Computed values

crystal	space group	theory	result
Pa<sub>4</sub>TcTe<sub>2</sub>Se	P2/m, monoclinic	r2SCAN+rVV10	states at Fermi level with spin-orbit coupling 1.46 per eV per atom
Sc<sub>6</sub>MoBi<sub>2</sub>	P-62m, hexagonal	r2SCAN	states at Fermi level with spin-orbit coupling 0.39 per eV per atom
Tl2PaPuSe4	P2/m	r2SCAN+rVV10	states at Fermi level with spin-orbit coupling 0.39 per eV per atom
ordered Mg<sub>0.75</sub>Hg<sub>0.25</sub>	R32, rhombohedral	r2SCAN	states at Fermi level with spin-orbit coupling 0.36 per eV per atom
Au5In2Ge	P1	r2SCAN	states at Fermi level with spin-orbit coupling 0.31 per eV per atom
SrMn2Pt3	P6/mmm	r2SCAN	states at Fermi level with spin-orbit coupling 0.51 per eV per atom
Zr<sub>2</sub>PdPt	Amm2, orthorhombic	r2SCAN	states at Fermi level with spin-orbit coupling 0.42 per eV per atom
PdPtSb6	C2/m	r2SCAN+rVV10	states at Fermi level with spin-orbit coupling 0.59 per eV per atom
Ti5ZnSn3	P63/mcm	r2SCAN	states at Fermi level with spin-orbit coupling 0.61 per eV per atom
La<sub>2</sub>Pd<sub>2</sub>Pt<sub>4</sub>Si	I4/mmm, tetragonal	r2SCAN	states at Fermi level with spin-orbit coupling 0.46 per eV per atom
PbCu4(AsO4)3	P-1	r2SCAN	states at Fermi level with spin-orbit coupling 0.13 per eV per atom
Ag<sub>2</sub>SbSeS<sub>2</sub>	Cmc2<sub>1</sub>, orthorhombic	r2SCAN+rVV10	states at Fermi level with spin-orbit coupling 0.39 per eV per atom
La<sub>5</sub>Ga<sub>2</sub>Bi<sub>2</sub>	Cmce, orthorhombic	r2SCAN+rVV10	states at Fermi level with spin-orbit coupling 0.55 per eV per atom
Hf<sub>3</sub>Fe<sub>2</sub>Ag	P4/mmm, tetragonal	r2SCAN	states at Fermi level with spin-orbit coupling 0.56 per eV per atom
Bi<sub>3</sub>AsSe<sub>2</sub>	C2/c, monoclinic	r2SCAN+rVV10	states at Fermi level with spin-orbit coupling 0.47 per eV per atom
NbNi2Pt8	C2/m	r2SCAN	states at Fermi level with spin-orbit coupling 0.97 per eV per atom; cohesive energy with spin-orbit coupling 5.45 eV/atom